DFT results

Q: What does DFT-r2SCAN give for Ti₅MoSb₂ [P4̄m2, tetragonal]?
A: The atomic volume is 17.2 Å^3/atom.

Task: estimate the DFT-r2SCAN result for Y₃PtNi₂ [P4/mmm, tetragonal].
Answer: atomic volume 19.8 Å^3/atom

Task: estimate the DFT-r2SCAN result for Cu2CdSiSSe3 [Cm].
Answer: atomic volume 21.5 Å^3/atom

Q: What does DFT-HSE06 give for CrMo₃Ru₂ [R3̄m, rhombohedral] (biaxially strained by +1.2% in the (112̄0) plane)?
A: The atomic volume is 14.6 Å^3/atom.

Q: What does r²SCAN+SOC give for YLu₃Al₄ [Im3̄m, cubic]?
A: The atomic volume is 21.8 Å^3/atom.

Task: estimate the optPBE-vdW result for CaAuAs [Cmcm, orthorhombic].
Answer: atomic volume 23.1 Å^3/atom

Q: What does PET-OMat-S (machine-learned potential) give for rock-salt HfC [Fm-3m]?
A: The atomic volume is 12.5 Å^3/atom.

Task: estimate the DFT-PBEsol result for Ga₂BP₃ [P3m1, trigonal] (-1.2% strain applied along the [0001] axis).
Answer: atomic volume 17.0 Å^3/atom

Q: What does DFT-PBEsol give for Sc₂ZrMg [Pmmm, orthorhombic]?
A: The atomic volume is 22.8 Å^3/atom.

Task: estimate the DFT-r2SCAN result for BiGaF₆ [R3̄, rhombohedral].
Answer: atomic volume 14.5 Å^3/atom

Q: What does SCAN give for Al₅P₃O₃ [Pmm2, orthorhombic]?
A: The atomic volume is 17.8 Å^3/atom.

Task: estimate the DFT-r2SCAN result for La2PdIrIn4 [Amm2].
Answer: atomic volume 23.6 Å^3/atom

Q: What does DFT-HSE06 give for Pb₂AlTaO₆ [Fm3̄m, cubic]?
A: The atomic volume is 12.0 Å^3/atom.

Task: estimate the DFT-PBEsol result for LuAlO₃ [Pmc2₁, orthorhombic].
Answer: atomic volume 10.7 Å^3/atom

Q: What does DFT-r2SCAN give for SnPbGe₇Si [Cm, monoclinic]?
A: The atomic volume is 25.2 Å^3/atom.

Q: What does DFT-r2SCAN give for Mo₂Ni₄Al₃Ga₃ [I4/mmm, tetragonal]?
A: The atomic volume is 12.9 Å^3/atom.